[r2SCAN] NiCu₂Al₃ [P3̄m1]: formation energy = -0.38 eV/atom
[MACE-MPA-0 (machine-learned potential)] Sc2VAlN [P4/mmm]: formation energy = -0.96 eV/atom
[HSE06] Zr₂C [P3̄m1]: formation energy = -0.73 eV/atom
[PBEsol] RbTaN₂ [R3̄m]: formation energy = -0.86 eV/atom